## Si impurity replacing Hf at the 180° DW on (010) in the polar o-phase (Pca2_1) of Hf0.5Zr0.5O2, tetragonal displacement pattern kept, in-register polar layers, alternating cation planes normal to c, defect charge state 0, fractional position (0, 0, 0) in the nonpolar parent structure, one defect for every 53 Å² of wall
PBEsol on r2SCAN+rVV10 geometries results
remark: not checked against measurements; the defect partly reverses its neighbours
defect–domain-wall binding energy (positive = attractive): 0.927 eV
absolute domain-to-domain energy difference of the defect: 0.000 eV

## Ta_Li point defect in R3c LiTaO3, located at the 180° domain wall with wall plane (11-20), Y wall, q = +4, defect at rhombohedral fractional coordinates (0.25, 0.25, 0.25) of the non-polar parent, wall area per defect 81 Å²
r2SCAN+rVV10 results
remark: not checked against measurements; the periodic cell distorts the wall's potential step; uncorrected for its images' field, which can attract the wall
defect–domain-wall binding energy (positive = attractive): 0.042 eV
absolute domain-to-domain energy difference of the defect: 0.000 eV

## Fe in place of Ti paired with a vacancy of O at the head-to-tail 90° domain wall on (101) in tetragonal PbTiO3, charge +1, defect at (0.5, 0.5, 0.5) and (0.5, 0.5, 0) of the non-polar parent's cell, one defect per 89 Å² of wall
PBEsol on r2SCAN+rVV10 geometries results
remark: not checked against measurements; the periodic cell distorts the wall's potential step; uncorrected for its images' field, which can attract the wall
defect–domain-wall binding energy (positive = attractive): 0.237 eV
absolute domain-to-domain energy difference of the defect: 0.122 eV

## O-site vacancy at the (010)-plane 180° domain wall in Pca2₁ orthorhombic HfO2, tetragonal order parameter reversed, polar layers unshifted, local Pbca symmetry, defect charge +2, position (0.25, 0.75, 0.25) in the nonpolar reference cell, O site with CN = 3, one defect per 106 Å² of DW
r2SCAN on r2SCAN+rVV10 geometries results
remark: not checked against measurements; uncorrected for its images' field, which can attract the wall
defect–domain-wall binding energy (positive = attractive): -0.002 eV
absolute domain-to-domain energy difference of the defect: 0.001 eV

## Al_Hf–V_O pair at the 180° domain wall lying in the (100) plane of the polar o-phase (Pca2₁) of HfO2, with the tetragonal pattern reversed and the polar layers in register, charge +1, defect at (0, 0, 0) and (0.25, -0.25, 0.25) of the non-polar parent's cell, 3-fold O site, one defect per 51 Å² of wall
r2SCAN+rVV10 results
remark: not checked against measurements; the defect changes its form as the wall passes; a layer can be half reversed, so the wall's places are only nominal; the wall slides freely from some places; the wall is held partway through a step, so it depends on the defects' spacing; uncorrected for its images' field, which can attract the wall
defect–domain-wall binding energy (positive = attractive): 1.037 eV

## O replacing N at the 180° (10-10) DW in wurtzite-phase AlN, IDB* zigzag wall, q = +1, 185 Å² of wall per defect
HSE06 on r2SCAN+rVV10 geometries results
remark: not checked against measurements; uncorrected for its images' field, which can attract the wall
defect–domain-wall binding energy (positive = attractive): 0.139 eV
absolute domain-to-domain energy difference of the defect: 0.000 eV

## Cr replacing Ga at the 180° (10-10) DW in wurtzite-phase GaN, IDB* zigzag wall, q = 0, 99 Å² of wall per defect
PBEsol on r2SCAN+rVV10 geometries results
remark: not checked against measurements
defect–domain-wall binding energy (positive = attractive): 0.266 eV
absolute domain-to-domain energy difference of the defect: 0.000 eV

## P replacing N at the 180° (11-20) DW in wurtzite-phase AlN, defect in the 0 charge state, armchair inversion domain wall, 1 defect/107 Å² of wall
HSE06 on r2SCAN+rVV10 geometries results
remark: not checked against measurements
defect–domain-wall binding energy (positive = attractive): 0.028 eV
absolute domain-to-domain energy difference of the defect: 0.000 eV

## Al impurity replacing Hf at the 180° DW on (010) in the polar o-phase (Pca2_1) of Hf0.5Zr0.5O2, tetragonal displacement pattern kept, in-register polar layers, alternating cation planes normal to c, defect charge state -1, fractional position (0, 0, 0) in the nonpolar parent structure, one defect for every 53 Å² of wall
LDA on r2SCAN+rVV10 geometries results
remark: not checked against measurements; the wall slides freely from some places; the wall is held partway through a step, so it depends on the defects' spacing; uncorrected for its images' field, which can attract the wall
defect–domain-wall binding energy (positive = attractive): 0.428 eV

## Sc replacing Al at the 180° (21-30) DW in wurtzite-phase AlN, IDB*-type boundary kinked every 2½ cells, advancing by displacement of its kinks, defect in the 0 charge state, 123 Å² of wall per defect
HSE06 on r2SCAN+rVV10 geometries results
remark: not checked against measurements
defect–domain-wall binding energy (positive = attractive): 0.083 eV
absolute domain-to-domain energy difference of the defect: 0.000 eV

## Si in place of Al at the 180° domain wall on (10-10) in wurtzite AlN, the zigzag inversion boundary IDB*, at +4% biaxial strain across the polar axis, charge +1, one defect per 94 Å² of wall
LDA on r2SCAN+rVV10 geometries results
remark: not checked against measurements; uncorrected for its images' field, which can attract the wall
defect–domain-wall binding energy (positive = attractive): 0.061 eV
absolute domain-to-domain energy difference of the defect: 0.000 eV

## Y in place of Hf at the 180° domain wall on (100) in polar orthorhombic (Pca21) HfO2, with the tetragonal pattern kept and the polar layers in register, charge -1, defect at (0.5, 0, 0.5) of the non-polar parent's cell, one defect per 51 Å² of wall
HSE06 on r2SCAN+rVV10 geometries results
remark: not checked against measurements; the fixed cell favours places midway through a step; uncorrected for its images' field, which can attract the wall
defect–domain-wall binding energy (positive = attractive): 0.039 eV